Q: What does OFR2 give for Na2SiSTe2 (space group I4mm) (remark: doubtful)?
A: The density of states within about 0.2 eV of the Fermi level is 0.260 states/eV per atom.

Q: What does GGA-PBEsol give for monoclinic S$_5$Sn$_6$ (space group C2/m, monoclinic)?
A: The mean distance from the Sn site to its 5 nearest neighbours is 2.861 Å.

Task: estimate the HSE06+D3(BJ) result for monoclinic HfPtS$_8$Sn$_2$ (space group P2/m, monoclinic).
Answer: theoretical smallest direct gap 1.822 eV

Task: estimate the SevenNet-0 (machine-learned potential) result for K2AgCuTe2 (space group P-6m2).
Answer: formation energy -0.63 eV/atom